zinc-blende SiGe [F-43m], Sb on Si's site next to interstitial F, an ordered alloy, charge 0, Cs symmetry, local vibrational mode: the highest of 5 found about its light atoms, mostly of atoms other than the defect's F by HSE06 at r2SCAN's lattice (remark: the defect has a further local mode, which wasn't calculated) -> harmonic wavenumber for a supercell of 64 lattice sites with single-k-point sampling 437 cm-1
V_N + 2H defect close to the interface of Si3N4 on the polar faces of GaN, 1.5 Å into the amorphous Si3N4 from interface 1, the Ga face, (0001), of GaN against Si3N4 by HSE06 (remark: one site in one model; the passivant doesn't stay bonded at the defect; the defect moves or rebonds away from this site; this method missed its lab check) -> thermodynamic charge-state transition energy (+3/+1) from the valence band top of GaN 1.11 eV
amorphous Ga-Zn mixed oxide with a molar Ga-to-Zn ratio of 2:1, O atom (bonded to 2 Ga and 1 Zn; 3.97 Å from the defect) at an O vacancy (charge +2; the missing O was bonded to 2 Ga and 2 Zn; nearest metals Ga at 2.1 Å, Ga at 2.3 Å, Zn at 2.4 Å, Zn at 2.7 Å and Ga at 3.6 Å) by r2SCAN (remark: not checked against measurements; a learned potential made the glass; without the cell's charged background, about 0.2 eV higher per unit of positive charge; with the core hole its sign may differ) -> ΔE_B(O 1s, initial state) with respect to the pristine-film O average -0.18 eV, initial-state oxygen 1s core-electron binding energy minus that of the same atom without the defect 0.86 eV
TaN [P-6m2], diffusion of interstitial bromine, at rest Br takes a site of N and pushes that atom out, in the slowest direction, within the (001) plane by PBEsol + harmonic transition-state theory on rescaled r2SCAN geometries and vibrations (remark: not checked against measurements; the small cell strains the interstitial, raising its energy; the small cell strains the saddle, raising its energy; a lower path may have been missed; most of the impurity would be trapped at vacancies, so a measured diffusivity would be lower; reaching this path from the most stable site may cost more) -> common logarithm of the diffusion constant in m² s⁻¹ at 100 °C -82.8, common logarithm of the diffusion constant in m² s⁻¹ at 400 °C -48.9, common logarithm of the diffusion constant in m² s⁻¹ at 800 °C -33.2, activation energy for diffusion from the Arrhenius slope at 400 °C 5.63 eV, common logarithm of the diffusion frequency factor D₀ in m²/s at 400 °C -6.7